beta-Si3N4 in No. 176, La_{Si}, orientationally averaged, 1×10²⁰ cm⁻³ defects in the -1 charge state, La displaced on relaxation into an interstitial–vacancy-like pair, without phonon–carrier scattering
functional: HSE06 (partly with r2SCAN force constants) + T-matrix and Boltzmann transport
remark: the same calculation in r2SCAN missed its lab check on dopants that give free carriers; the defect's scattering is probably a little low; this method makes the pure crystal's conductivity far too high
excess thermal resistivity at room temperature: 13 m K/kW